formula, system, theory, remark, ⁶⁷Zn NMR quadrupolar coupling parameter C_Q [MHz]
a-In-Zn-O (cation ratio In:Zn = 1:5), "Zn atom (bonded to 4 O; to 3 O without the defect; 2.37 Å from the defect) at interstitial H (charge -1; as a hydroxyl; nearest metals Zn at 2.2 Å, Zn at 2.3 Å, Zn at 2.4 Å, Zn at 2.4 Å and Zn at 2.5 Å)", LAK on r²SCAN geometries, "such values missed their lab check; a learned potential made the glass; metals trap two of the electrons, and in HSE06 such forms are almost never as stable as charge +1; includes a lasting rearrangement of the glass", 30.4
a-Ga-Zn-O (cation ratio Ga:Zn = 1:5), "Zn atom (bonded to 4 O; 2.92 Å from the defect) at an O vacancy holding one H (charge -1; as H on metal; the missing O was bonded to 2 Ga and 1 Zn; nearest metals Ga at 1.6 Å, Zn at 2.0 Å, Ga at 2.9 Å, Zn at 3.0 Å and Zn at 3.3 Å)", LAK on r²SCAN geometries, "such values missed their lab check; a learned potential made the glass; metals trap two of the electrons, and in HSE06 such forms are almost never as stable as charge +1", 48.0
amorphous In-Ga-Zn-O (In:Ga:Zn = 10:1:1), "Zn atom (bonded to 4 O; 3.94 Å from the defect) at interstitial H (charge -1; as a hydroxyl; nearest metals In at 2.4 Å, In at 2.7 Å, In at 2.8 Å, Ga at 2.9 Å and In at 3.4 Å)", HSE06 on r²SCAN geometries, "such values missed their lab check; a learned potential made the glass; the structure isn't a minimum in HSE06; it may ionize in a larger cell; metals trap two of the electrons, and in HSE06 such forms are almost never as stable as charge +1; includes a lasting rearrangement of the glass", 28.8
a-Ga-Zn-O (cation ratio Ga:Zn = 5:1), "Zn atom (bonded to 4 O; to 5 O without the defect; 2.27 Å from the defect) at an O vacancy (charge 0; the missing O was bonded to 2 Ga and 1 Zn; nearest metals Ga at 1.4 Å, Ga at 1.6 Å, Zn at 2.3 Å, Ga at 2.8 Å and Ga at 3.2 Å)", HSE06 on r²SCAN geometries, such values missed their lab check; a learned potential made the glass, 24.3